Calculated properties

Task: estimate the r²SCAN result for Si7C8P (F-43m, #216).
Answer: shear modulus μ 177 GPa and Young's modulus E 422 GPa

Q: What does Boltzmann equation in the hybrid HSE06 give for BaMgPdPtO6 (P-31m, #162) (temperature: 300)?
A: The mean phonon thermal conductivity at 300 K from Boltzmann transport with the HSE06 hybrid functional is 11.30 W/mK, the HSE06 lattice thermal conductivity along the least conductive direction at 300 K is 2.56 W/mK, the HSE06 anisotropy ratio (max/min) of the lattice thermal conductivity at 300 K is 6.1, the HSE06 average phonon linewidth-to-frequency ratio at 300 K is 0.9 % and the relative coherence contribution to the lattice thermal conductivity at 300 K (BTE, HSE06) is 2.42 %.